At the GGA-PBE level, Ge2Hf3SiN8 (Pm) shows an electron effective mass of 0.42 mₑ. According to GGA-PBEsol, the (100) surface of Ag2CuIn (I-4m2) (4.0 Å film) (remark: doubtful) has a DOS within ~0.2 eV of E_F of 0.330 states/eV per atom. At the GGA-PBE level, the (100) face of tetragonal Ni2RuSi6 (I4/mmm, #139) (5.8 Å thick) shows a work function of 4.89 eV. According to SevenNet-l3i5+D3(BJ) (machine-learned potential), rhombohedral ordered ZrNCl0.5Br0.5 (R3m, #160) has a formation energy per atom of -1.85 eV atom⁻¹. According to r²SCAN, a neutral K vacancy (V_K) (site 1 of 3) in monoclinic K6Si2O7 (P2_1/c, #14) (30-atom simulation cell) has an average outward relaxation of the first-neighbor shell around the defect of 0.133 angstrom and a max. displacement of host atoms of 0.403 angstrom. At the MACE-MPA-0 (machine-learned potential) level, a Mg-for-Ga substitution (Mg_Ga) in orthorhombic TaGaCd2P4 (Pmm2, #25) (1 in every 4 substituted) shows an energy of substitution of 0.33 eV. At the GGA-PBE level, the (010) face of orthorhombic WNb (Cmme, #67) (4.6 Å thick) shows a specific surface energy of 2.67 J m-2. According to PET-OMat-S (machine-learned potential), monoclinic PbSnGe2Se2S2 (Pm, #6) (remark: doubtful: it includes the strain energy of another functional's geometry) has a mixing energy relative to SnPbGe2Se4 and SnPbGe2S4 in the Pm structure of -10.07 meV/atom. At the GGA-PBEsol level, L12 SnMg3 shows a formation energy per atom of -0.17 eV atom⁻¹. According to rev-vdW-DF2, a Br-for-Se substitution (Br_Se) (next to 3 W) in hexagonal CrWSe4 (P-6m2, #187) (1 in every 16 substituted) has a unit-cell edge length a of 3.256 angstrom, a unit-cell parameter c of 12.81 angstrom, an average distance from the dopant site to its 3 nearest neighbors of 2.614 angstrom and an atomic volume change ΔΩ/Ω_0 of -0.643 %. At the revPBE level, trigonal ordered K5AuAs0.5P1.5 (P3m1, #156) shows a V/N of 35.5 Å³/atom. According to r²SCAN+D3(BJ), a two-dimensional (2D) nanosheet of trigonal ZrPbBr6 (P312, #149) (3 monolayers) has a cleaving energy of 0.16 J m-2.